Computed values

r2SCAN with a full core hole gives an O atom (neighbours Ga at 1.87 Å (which has 4 O), Zn at 1.93 Å (4 O), In at 2.08 Å (5 O); 2.76 Å from the defect) at an O vacancy (charge +2; the missing O was bonded to 2 In and 1 Zn; nearest metals Zn at 2.0 Å, In at 2.1 Å, In at 2.3 Å, Zn at 2.7 Å and Zn at 3.1 Å) in a-InGaZnO4 (remark: such values missed their lab check; a learned potential made the glass) a shift of the onset of the O K-edge absorption (relative to the same atom without the defect) of -0.15 eV and a shift of the centroid of the O K-edge absorption (relative to the same atom without the defect) of -0.11 eV.